First-principles data

When vanadium (V, which isn't a vacancy) on Si's site next to interstitial H in 4H-SiC [P63mc] (on the quasi-cubic site of Si, net spin 1 μB at charge +1 and 2 μB at charge 0) is calculated with HISS (remark: from an extrapolated curve; such barriers missed their lab check, and real ones can be far lower), the hole capture barrier Eb (classical, CCD, initial charge state q = 0) is 0.48 eV.
When a molybdenum atom occupying a titanium lattice site (Mo_Ti) in rutile titanium(IV) oxide [P42/mnm, No. 136] (net spin moment: 1 μB for charge +1, 2 μB for charge 0) is calculated with r2SCAN (remark: depends on the cell's size; the host also self-traps holes; such barriers missed their lab check, and real ones can be far lower), the hole capture barrier Eb (classical, CCD, initial charge state q = 0) is 0.72 eV.
We ran r2SCAN on the nickel interstitial (Ni_i) in α-aluminum(III) oxide [R-3c, No. 167] (net spin moment: 1 μB for charge +1, 0 μB for charge 0) (remark: one vibration describes it poorly; such barriers missed their lab check, and real ones can be far lower) and found that its classical thermal barrier for electron capture from the 1D configuration-coordinate model, starting charge state +1 is 0.00 eV, its electron capture barrier from Marcus theory (initial charge state +1) is 0.00 eV and its non-radiative hole-capture barrier by Marcus theory, starting from charge state 0 is 0.93 eV.
When O on As's site next to interstitial H in zinc-blende GaAs [F-43m] (net spin 0 μB at charge +2 and 1 μB at charge +1) is calculated with HISS (remark: one charge is never the lowest (negative U); one vibration describes it poorly; such barriers missed their lab check, and real ones can be far lower), the hole capture barrier Eb (classical, CCD, initial charge state q = +1) is 0.02 eV and the non-radiative hole-capture barrier by Marcus theory, starting from charge state +1 is 0.01 eV.
We ran HSE06 on an oxygen atom occupying a nitrogen lattice site neighboring a missing gallium atom (O_N–v_Ga) in gallium mononitride (net spin moment: 1 μB for charge -1, 0 μB for charge -2) (remark: such barriers missed their lab check, and real ones can be far lower) and found that its classical thermal barrier for electron capture from the 1D configuration-coordinate model, starting charge state -1 is 0.18 eV, its electron capture barrier from Marcus theory (initial charge state -1) is 0.24 eV and its non-radiative hole-capture barrier by Marcus theory, starting from charge state -2 is 0.62 eV.
When Al on Hf's site in HfZrO4 [Pc] (net spin 1 μB at charge 0 and 0 μB at charge -1) is calculated with DD-r2SCAN (remark: the same atoms are lower as another defect; the carrier changes its orbital on the way; such barriers missed their lab check, and real ones can be far lower), the classical thermal barrier for electron capture from the 1D configuration-coordinate model, starting charge state 0 is 2.09 eV and the electron capture barrier from Marcus theory (initial charge state 0) is 1.99 eV.
When Cu on Cd's site in zinc-blende CdTe [F-43m] (net spin 1 μB at charge 0 and 0 μB at charge -1) is calculated with r2SCAN (remark: such barriers missed their lab check, and real ones can be far lower), the classical thermal barrier for electron capture from the 1D configuration-coordinate model, starting charge state 0 is 1.41 eV, the electron capture barrier from Marcus theory (initial charge state 0) is 2.39 eV and the non-radiative hole-capture barrier by Marcus theory, starting from charge state -1 is 0.07 eV.
We ran HISS on a lead atom occupying a zirconium lattice site (Pb_Zr) in monoclinic zirconium(IV) oxide (net spin moment: 1 μB for charge +1, 0 μB for charge 0) (remark: the host also self-traps holes; from an extrapolated curve; such barriers missed their lab check, and real ones can be far lower) and found that its hole capture barrier Eb (classical, CCD, initial charge state q = 0) is 0.06 eV and its non-radiative hole-capture barrier by Marcus theory, starting from charge state 0 is 0.06 eV.
When a scandium atom occupying a hafnium lattice site (Sc_Hf) in o-hafnium(IV) oxide [Pca21, No. 29] (net spin moment: 2 μB for charge +1, 1 μB for charge 0) is calculated with DD-r2SCAN (remark: the same atoms are lower as another defect; from an extrapolated curve; such barriers missed their lab check, and real ones can be far lower), the hole capture barrier Eb (classical, CCD, initial charge state q = 0) is 0.01 eV and the non-radiative hole-capture barrier by Marcus theory, starting from charge state 0 is 0.02 eV.
We ran HISS on Hf on Si's site next to a vacancy of N in beta-Si3N4 [P63/m] (on the N site with 3 Si neighbours at a mean 1.73 Å, net spin 0 μB at charge -1 and 1 μB at charge -2, in a metastable form at charge -2) (remark: such barriers missed their lab check, and real ones can be far lower) and found that its classical thermal barrier for electron capture from the 1D configuration-coordinate model, starting charge state -1 is 0.04 eV and its electron capture barrier from Marcus theory (initial charge state -1) is 0.04 eV.
When an iron atom occupying a lanthanum lattice site (Fe_La) in A-type lanthanum sesquioxide (net spin moment: 5 μB for charge 0, 4 μB for charge -1) is calculated with DD-r2SCAN (remark: the carrier changes its orbital on the way; one vibration describes it poorly; the host also self-traps holes; such barriers missed their lab check, and real ones can be far lower), the hole capture barrier Eb (classical, CCD, initial charge state q = -1) is 1.70 eV and the non-radiative hole-capture barrier by Marcus theory, starting from charge state -1 is 0.67 eV.
When a gallium atom occupying an indium lattice site neighboring a missing indium atom (Ga_In–v_In) in bixbyite diindium trioxide [Ia-3, No. 206] (first In site 6-coordinate by O, mean 2.19 Å, second In site 6-coordinate by O, mean 2.19 Å, spin-only moments 2 μB (charge +1) and 1 μB (charge 0)) is calculated with HSE06 (remark: the same atoms are lower as another defect; the carrier changes its orbital on the way; such barriers missed their lab check, and real ones can be far lower), the classical thermal barrier for electron capture from the 1D configuration-coordinate model, starting charge state +1 is 0.10 eV and the electron capture barrier from Marcus theory (initial charge state +1) is 0.17 eV.